| crystal | space group | functional | remark | result |
|---|---|---|---|---|
| SmRe2 | P63/mmc | r2SCAN | - | reflectivity (450 nm) 56 %; reflectivity (550 nm) 62 %; reflectivity (633 nm) 63 %; reflectivity (650 nm) 63 % |
| Pd2PtZn | P4/mmm | r2SCAN | - | reflectivity (450 nm) 56 %; reflectivity (550 nm) 59 %; reflectivity (633 nm) 64 %; reflectivity (650 nm) 65 % |
| Pd6CuSb2 | C2/m | r2SCAN | - | average atomic basin volume of palladium from Bader analysis 16.1 Å³; average atomic basin volume of copper from Bader analysis 11.6 Å³; average atomic basin volume of antimony from Bader analysis 17.2 Å³ |
| NiPd2Cu | Fm-3m | r2SCAN | - | J_s 0.31 T; DOS spin polarization at E_F -77 % |
| LaIrPt | Imma | r2SCAN | metallic, and in good metals electrons carry most of the heat | electron thermal conductivity k_e at room temperature (WF law) 17 W/(m·K); bulk modulus divided by modulus of rigidity 3.14; longitudinal elastic wave velocity (v_l) 3.79 km/s; transverse wave speed c_T 1.79 km/s; average sound velocity 2.02 km/s; Θ_D 212 K; glass limit of κ_lat 0.51 W/(m·K) |
| BiCrSe3 | P21/m | r²SCAN+rVV10 | - | atomic volume 25 A^3/atom |
| Ba3MgGa | Cmcm | r²SCAN+rVV10 | - | width of the hyperbolic frequency range 0.00 eV; mean interband ε″ (800–2500 nm) 31 |
| RbBaBiO4 | I4mm | r2SCAN | - | formation energy -1.8 eV atom⁻¹ |